First-principles data

At the PET-OMat-S (machine-learned potential) level, cubic AlNiCoTi (space group F-43m) shows a G_VRH of 59.42 GPa, a polycrystalline Young's modulus (Hill) of 159.1 GPa, an elastic stiffness c11 of 199.9 GPa, an elastic stiffness c12 of 147.2 GPa, an elastic stiffness c44 of 101.5 GPa and a Poisson's ratio (Voigt–Reuss–Hill average) of 0.339.